Computed values

clean Si(100)-p(2×2) buckled-dimer surface after addition of 6.8 HF per nm², recoil ejection of F from the surface, outward normal impulse on an outermost fluorine atom bound to 1 surface silicon atom, recoil energy 8.629 eV, one trajectory in a 1.18 nm² simulation cell at 0 K
functional: r²SCAN molecular dynamics
maximum attractive force on the departing F atom: 4.42 eV/Å
upward displacement of the F atom at maximum force: 0.54 angstrom
θ_exit (from the surface normal, as the F comes clear): 34 °
tangential kinetic energy of the fluorine atom as it breaks free of the surface: 0.28 eV
slab kinetic energy as the F atom clears the surface: 0.54 eV
largest substrate-atom displacement u_max at the instant the emitted F gets clear: 1.15 angstrom

monoclinic HfO2 (space group P21/c), Be on Hf's site, charge -2, Be relaxed off the site, like an interstitial beside a vacancy, no free-carrier scattering, 1e20 defects/cm³, averaged over directions
functional: PBEsol (partly with r²SCAN force constants) + T-matrix and Boltzmann transport
remark: the same calculation in r2SCAN missed its lab check on dopants that give free carriers; the defect's scattering is probably a little low; the host's anharmonic force constants fit less well than usual
lattice thermal conductivity κ_L at 300 K including only the force-constant perturbation of the defect: 8.91 W m-1 K-1

clean silicon (001) 2×1 surface with one germanium atom just beneath the site, reaction GeH4(g) → GeH3* + H* (dissociative adsorption) at the two atoms of one dimer (bare Si and bare Si), cell cross-section 2.36 nm² parallel to the surface
functional: transition-state theory on r²SCAN+rVV10
remark: this method missed its lab check on barriers
log10 k (s⁻¹) for barrier crossing from the adsorbed state, 800 °C: 10.7
log10 k (s⁻¹) for barrier crossing from the adsorbed state, 1000 °C: 10.9

NiPdAs (space group P-62m), DFT-r2SCAN optimised crystal structure
functional: LAK + Boltzmann transport with a constant relaxation time
remark: the same calculation in r2SCAN missed its lab check on Hall coefficients for a constant mean free path
ordinary R_H (B ∥ a, B → 0, 295 K): 1.73 ×10⁻¹⁰ m³/C
ordinary Hall coefficient R_0 in the low-field limit (T = 295 K, H ∥ c, negative for electrons): -2.80 ×10⁻¹⁰ m³/C
orientation-averaged normal Hall coefficient at 295 K (low field, negative for n-type conduction): 0.220 ×10⁻¹⁰ m³/C

single Nb atom on suspended single-layer 1H-WSe2 with one V_Se in the top face
functional: RPBE on r²SCAN+rVV10 geometries
remark: the same calculation in r2SCAN+rVV10 missed its lab check
binding energy at the global-minimum site with respect to the free atom, positive if bound: 4.66 eV
most favorable site energy, adatom on the perfect sheet as reference: -3.43 eV

the gas-phase dissociative ionization e⁻ + TeH(OSiMe3) → Te(OSiMe3) + H⁺ + 2 e⁻
functional: ωB97M-V//ωB97X-D3(BJ)
remark: not checked against measurements
0 K thermochemical limit for the reaction: 16.01 eV

Ru(0001) (clean surface), F atom (in F5W; bonded to W, and to Ru of the surface; F-W 1.97 Å, F-surface Ru 2.21 Å; one of 2 alike) of the adsorbed product of the step WF6 → WF5* + F*, adsorbed at a surface density of 0.99 × 10¹⁴ per cm²
functional: PBEsol ΔSCF on r²SCAN+rVV10 geometries
remark: not checked against measurements; the product may have lower forms
F 1s CLS vs. W-bonded F in gas-phase WF6 (WF of the adsorbate-free surface added): -3.67 eV

amorphous Si3N4 with 4.3 NH2 and 4.3 NH per nm², reaction N-H* + Hf(OiPr)4 → N-Hf(OiPr)3* + iPrOH (Hf(OiPr)4 = tetraisopropoxohafnium) at a full inhibitor layer of acetylacetone (enol) (bound by Hacac + NH2* → C5H7O2* + NH3; 3.4 per nm²), less one molecule per cell,, 1.16 nm² cell
functional: HSE06-D3(BJ)//r²SCAN+rVV10
remark: not checked against measurements; its edge-sharing tetrahedra may be unusually reactive; one patch of a glass that a learned potential made; the slab has a lower form
ΔE_r for non-interacting reactants going to non-interacting products: 1.13 eV

low-density amorphous structure of InGaZnO4 at 5.24 grams per cubic centimetre, In atom (bonded to 5 O; 3.51 Å from the defect) at interstitial H (charge -1; as H on metal; nearest metals Zn at 1.6 Å, Zn at 1.7 Å, Ga at 2.7 Å, Zn at 3.1 Å and In at 3.1 Å)
functional: LAK on r²SCAN geometries
remark: such values missed their lab check, which had only other elements; a learned potential made the glass; usually not the lowest form at this charge
C_Q(¹¹⁵In): -292 MHz

4H-carborundum, substitutional B impurity at the C site paired with interstitial H, 4H polytype, charge -1, spin 1/2, on the quasi-cubic site of C, about Cs symmetry, nucleus: Si with 1 H at 1.70 Å, 3 C at 1.87 to 1.89 Å and 1 B at 1.99 Å, 1.7 Å from the atom with the most spin
functional: HSE06 hybrid DFT
remark: this charge is never the stable one; rough, as it's sensitive to the k-mesh; the isotropic part lacks core polarization
²⁹Si principal hyperfine coupling constant (smallest in magnitude): -124 MHz
²⁹Si hyperfine parameter A_2 (principal values ordered by magnitude): -127 MHz
largest-magnitude principal value of the ²⁹Si hyperfine tensor: -137 MHz

TiO2 (anatase, 8 f.u.) with 2 of the Ti sites occupied by Dy and 1 of the O sites vacant, energetically preferred among sampled configurations, mechanically free, P1 structure
functional: r²SCAN+rVV10
remark: not checked against measurements; the anatase cell is probably only metastable; the anatase cell is partly reconstructed; 4f levels left out
proportion of the valence band edge derived from oxygen states: 0.90
proportion of the valence band edge derived from titanium states: 0.06
Ti character of the CBM: 0.94
O character of the CBM: 0.05

free-standing Hf0.5Zr0.5O2 slab (parent phase: tetragonal P42/nmc, orientation: (001), cation layers: 4), orientation given in the axes of a 3.6 × 3.6 × 5.2 Å cell, Hf planes alternating with Zr planes, both faces clean
functional: LDA on r²SCAN+rVV10 geometries
remark: not checked against measurements; it may have no barrier to the lower form; only metastable
E_surf (mean of both faces): 1.69 J/m2
energy with respect to the bulk monoclinic (P21/c) phase: 758.4 meV per cation
absolute value of the vacuum-level discontinuity across the film: 0.00 eV

Rh (space group Fm-3m), Be on Rh's site
functional: r2SCAN meta-GGA
remark: the same calculation in PBEsol missed its lab check
elastic dipole P, with P_ij = P δ_ij (positive for expansion of the host): -6.5 eV

Al2Lu (space group Fd-3m), interstitial Al
functional: GGA-PBEsol
remark: not checked against measurements
effective defect formation energy in the stoichiometric compound at 300 °C: 3.83 eV

amorphous ternary oxide containing indium and zinc in a mole ratio of 1 to 3, In atom (bonded to 6 O at 2.14 to 2.31 Å), quenched, defect-free, sample ID 4
functional: LAK on r²SCAN geometries
remark: such values missed their lab check, which had only other elements; a learned potential made the glass
C_Q(¹¹⁵In): -144 MHz

amorphous mixed oxide of indium, gallium and zinc in the atomic proportions 1:3:2, H atom (of a hydroxyl; nearest O at 0.984 and 1.89 Å; its O has Zn at 1.97 Å (which has 4 O), In at 2.11 Å (6 O)) at interstitial H (charge +1; as a hydroxyl; nearest metals Zn at 2.5 Å, In at 2.7 Å, Zn at 2.8 Å, Ga at 3.0 Å and Zn at 3.0 Å)
functional: LAK on r²SCAN geometries
remark: such values missed their lab check, which had only other elements; a learned potential made the glass
²H C_Q: 0.236 MHz
asymmetry η_Q of the quadrupole coupling tensor: 0.07